Simulation summary

compound, space group, case, theory, remark, substitution energy [eV]
FePd3, P63/mmc, "Cr substituting for Fe, 1 in 6", DFT-r2SCAN, -, 0.26
Y2IrPt3Al4, "P-4m2, No. 115", "In at the Al position (In_Al) (site 1 of 3), sublattice concentration 1/16", DFT-r2SCAN, -, 1.01
V4AgTe8, "I-4m2, No. 119", "I at the Te position (I_Te) (4-fold site), sublattice concentration 1/16", DFT-r2SCAN, -, -0.38
CrB-type tantalum monoboride, -, "Zr at the Ta position (Zr_Ta), sublattice concentration 1/14", r2SCAN+D3(BJ), -, 0.28
Sn5Ge7, "P3, No. 143", "Bi at the Sn position (Bi_Sn) (next to 1 Ge and 3 Sn), sublattice concentration 1/15", r2SCAN+SOC, doubtful: it includes the strain energy of another functional's geometry, 0.73
BN (boron nitride), "F-43m, No. 216", "Fe at the B position (Fe_B), sublattice concentration 1/27", WC, doubtful: it includes the strain energy of another functional's geometry, 7.83
AgTaS3, "Cmcm, No. 63", "Mg at the Ag position (Mg_Ag), sublattice concentration 1/6", optB88-vdW, doubtful: it includes the strain energy of another functional's geometry, -1.60
MgCd5S6, "P3m1, No. 156", "As at the S position (As_S) (site 2 of 6), sublattice concentration 1/18", DFT (LDA), doubtful: it includes the strain energy of another functional's geometry, 2.38
titanium dioxide-II, -, "La at the Ti position (La_Ti), sublattice concentration 1/8", MACE-MPA-0+D3(BJ) (machine-learned potential), -, 1.06
MoAgCl6, R-3, "Nb substituting for Mo, 1 in 4", SevenNet-l3i5 (machine-learned potential), -, -2.36
ThIrAl, "P31m, No. 157", "Fe at the Ir position (Fe_Ir) (next to 3 Al and 6 Th), sublattice concentration 1/9", MACE-MPA-0 (machine-learned potential), -, 1.94
Zr5Pb3P, "P63/mcm, No. 193", "O at the P position (O_P), sublattice concentration 1/4", SevenNet-0 (machine-learned potential), -, -1.08
TiGeO4, "Pmmm, No. 47", "Ga at the Ti position (Ga_Ti) (site 1 of 2), sublattice concentration 1/8", DFT-HSE06, doubtful: it includes the strain energy of another functional's geometry, 6.67
BaNbO3, P63/mmc, "Sb substituting for Nb, 1 in 8", TM, doubtful: it includes the strain energy of another functional's geometry, 4.19
Be17Hf2, "R-3m, No. 166", "Ta at the Hf position (Ta_Hf), sublattice concentration 1/4", rVV10, -, 0.35
Ag6Zn6Sn, "C2/m, No. 12", "Cu at the Ag position (Cu_Ag) (site 3 of 3), sublattice concentration 1/12", MACE-MPA-0 (machine-learned potential), -, 0.23
CoIrSi4, "P4/mmm, No. 123", "Au at the Ir position (Au_Ir), sublattice concentration 1/4", DFT-PBEsol, -, 1.64
TlPdF3, Pm-3m, "Hg substituting for Tl, 1 in 8", r2SCAN+SOC, doubtful, 1.94
Pt7Al, Fm-3m, "Ge substituting for Al, 1 in 4", DFT-PBEsol, -, 1.39
Hg4Zn3Se2Te5, "Cm, No. 8", "Ga at the Hg position (Ga_Hg) (site 3 of 4), sublattice concentration 1/12", SG4, doubtful: it includes the strain energy of another functional's geometry, -0.12
MgAgBi, P4/nmm, "Se substituting for Bi, 1 in 8", DFT-HSE06, doubtful: it includes the strain energy of another functional's geometry, -0.43
pyrite-type ruthenium dioxide, -, "C at the O position (C_O), sublattice concentration 1/16", WC, doubtful: it includes the strain energy of another functional's geometry, 4.70
wurtzite-stannite Cu2HgSiS4, -, "Mo at the Si position (Mo_Si), sublattice concentration 1/4", r2SCAN+D3(BJ)-ATM, -, 1.20
AuSiAs, "P1, No. 1", "Bi at the Si position (Bi_Si) (site 2 of 2), sublattice concentration 1/12", DFT-r2SCAN, -, 1.37